Crystal & Symmetry & Method & Result \\
\hline
In$_{3}$AlGa$_{2}$P$_{3}$Sb$_{3}$ & P31m & PET-MAD-S 1.6 (machine-learned potential) & C44 24.51 GPa; Hill-averaged Poisson ratio 0.275; H$_{V}$ (empirical estimate) 4.516 GPa; isotropic aggregate V$_{P}$ 4.427 km s⁻¹; polycrystalline shear wave velocity 2.467 km s⁻¹; Debye temperature from elastic wave velocities 271.6 K \\
Cu3Au-type Ni$_{3}$Sn & - & WC & C44 111.5 GPa; Hill-averaged Poisson ratio 0.299; isotropic aggregate V$_{P}$ 5.627 km s⁻¹; polycrystalline shear wave velocity 3.012 km s⁻¹; Debye temperature from elastic wave velocities 429.8 K \\